Simulation summary

Task: estimate the GGA-PBEsol result for MnCu4Zn5 (P4/mmm, No. 123).
Answer: electronic density of states near the Fermi level (within about 0.2 eV) 0.344 states/eV per atom, DOS spin polarization near E_F -11.54 %, largest local spin magnetic moment μ_spin 2.652 Bohr magnetons, magnetocrystalline anisotropy energy (positive for an easy axis) 0.038 meV/atom, MAE density (easy axis if positive) 0.489 MJ/m³ and μ_orb of the most magnetic element 0.012 Bohr magnetons

Task: estimate the HSE result for La2DyAg (I4/mmm, No. 139).
Answer: total magnetic moment per atom 1.41 μ_B/atom

Task: estimate the PBEsol+SOC result for C4H14F2CoN2O6 (P2_1/c, No. 14).
Answer: total magnetic moment per atom 0.10 μ_B/atom

Q: What does HSE give for Rb2SnH5F (I4mm)?
A: The calculated band gap is 2.95 eV.

In experiments on unstrained ZrFe2 (Fd-3m), the density is 7.7 g/cm³.
Task: estimate the GGA-PBEsol result for C15 ZrFe2 (Fd-3m) (-0.5% biaxial strain in the (001) plane).
Answer: mass density 8.179 g/cm^3, mean nearest-neighbor separation 2.575 Å, smallest first-neighbour distance of iron 2.434 Å, maximum distance from Fe to its first-shell neighbors 2.446 Å and ε_⊥ (normal to the (001) plane) 0.545 %

Q: What does GGA-PBEsol give for ScInAlN3 (P3m1) (+2.4% uniaxial strain along [0001])?
A: The atomic volume is 13.5 Å³/atom.

Q: What does mBEEF give for InGa3BAs5 (R3m, No. 160)?
A: The electronic density of states near the Fermi level (within about 0.2 eV) is 0.026 states/eV per atom.

Q: What does r²SCAN give for LaZn3Al (I4mm, No. 107) (+1.6% uniaxial strain parallel to [110])?
A: The atomic volume is 19.8 Å³/atom.

Q: What does r²SCAN give for KNaPuCl6 (Cm, No. 8) ((001) biaxial strain, ε = +3%)?
A: The largest local spin magnetic moment μ_spin is 4.330 Bohr magnetons.

Task: estimate the MS-B86bl result for CaFeC (P4/nmm, No. 129).
Answer: electronic density of states near the Fermi level (within about 0.2 eV) 0.553 states/eV per atom

Task: estimate the rVV10 result for C5FeS5 (C2/c, No. 15) (pressure: 6 GPa).
Answer: hole eff. mass (directional harmonic avg.) 1.199 mₑ

Task: estimate the GGA-PBEsol result for TlPbI2Br (Pmmm).
Answer: atomic volume 40.7 Å³/atom

Q: What does SCAN give for RuAl2 (I4/mmm, No. 139) ((100) biaxial strain, ε = -0.75%)?
A: The strain energy is 1.484 meV/atom and the average in-plane stress (tensile positive) is -2.777 GPa.

Q: What does evGW@r²SCAN give for ordered Mg0.5Cd0.5SiAs2 (I-4, No. 82)?
A: The calculated band gap is 1.77 eV.

Q: What does MACE-MPA-0 (machine-learned potential) give for ScMn3Pd12 (P4/mmm, No. 123)?
A: The heat of formation is -0.40 eV per atom.

Task: estimate the GGA-PBEsol result for InCrFCl2 (P4/mmm, No. 123) (parallel spin alignment).
Answer: largest local spin magnetic moment μ_spin 3.628 Bohr magnetons, electronic density of states near the Fermi level (within about 0.4 eV) 0.171 states/eV per atom and DOS spin polarization near E_F 98.94 %

Task: estimate the PET-OMAD-S (machine-learned potential) result for Al7PAs2Sb4 (R3m, No. 160).
Answer: bulk modulus K 58 GPa

Task: estimate the SevenNet-l3i5 (machine-learned potential) result for LuIrAl (P-62m, No. 189) (remark: doubtful: it relaxed to a cell whose proportions differ from the given one's by over 8%).
Answer: atomic volume 18.6 Å³/atom

Task: estimate the r²SCAN result for CaMg2S3 (C2/m, No. 12) (remark: doubtful).
Answer: average electron effective mass 0.46 mₑ

Q: What does GGA-PBEsol give for Co4AgRu5 (P4/mmm, No. 123) (in the Co4AgAl5 lattice)?
A: The mean nearest-neighbor separation is 2.477 Å and the average distance from the Ru site to the atoms in its nearest-neighbour shell is 2.464 Å.

Task: estimate the DFT-LDA result for Pb2SeS (P-4m2) (on the lattice of Hg2SeS).
Answer: electronic density of states near the Fermi level (within about 0.2 eV) 0.309 states/eV per atom and average band velocity magnitude at E_F 4.987 10⁵ m/s

Q: What does OFR2 give for Sc5In4Sn (P4/mmm, No. 123)?
A: The electronic density of states near the Fermi level (within about 0.2 eV) is 1.026 states/eV per atom.

Task: estimate the GGA-PBEsol result for La2NiCuGe2 (P-6m2, No. 187).
Answer: atomic volume 21.0 Å³/atom

Q: What does GGA-PBEsol give for YPd (Cmcm, No. 63)?
A: The electronic density of states near the Fermi level (within about 0.2 eV) is 0.664 states/eV per atom, the average band velocity magnitude at E_F is 4.818 10⁵ m/s, the VRH shear modulus G is 30.08 GPa, the VRH Young's modulus is 81.39 GPa, the Voigt-Reuss-Hill Poisson ratio ν_VRH is 0.353 and the isotropic aggregate V_P is 4.193 km/s.